amorphous SiO₂ with 4.1×10¹⁴ OH/cm², MoCl5 adsorbed on a full inhibitor layer of benzotriazole (bound by benzotriazole + OH* → C6H4N3* + H2O; 2.1 per nm²), less one molecule per cell,, 1.45 nm² periodic slab model | transition-state theory on HSE06-D3(BJ)//r²SCAN+rVV10 (remark: not checked against measurements; one patch of a glass that a learned potential made; the reference layer relaxed to a lower form; the slab has a lower form; with estimated vibrations) | Arrhenius E_a for molecular desorption at 400 °C 1.01 eV | log10 of the molecular desorption rate constant in s⁻¹ at 250 °C 8.2 | log10 of the molecular desorption rate constant in s⁻¹ at 400 °C 10.4 | log10 of the molecular desorption rate constant in s⁻¹ at 550 °C 11.7